Simulation summary

SevenNet-0 (machine-learned potential) predicts that tetragonal Sr3CaH8 [No. 139] has a formation energy per atom of -0.60 eV/atom.

PET-MAD-S 1.6 (machine-learned potential) predicts that CdZn3SeTe3 [Amm2] has a formation energy per atom of -0.60 eV/atom.

PBEsol predicts that trigonal Ga5BN6 [No. 156] (remark: doubtful: two programs disagree under PBEsol) has a formation energy per atom of -0.51 eV/atom.

PBEsol predicts that Al4Ga2SbAs5 [R3] has a formation energy per atom of -0.33 eV/atom.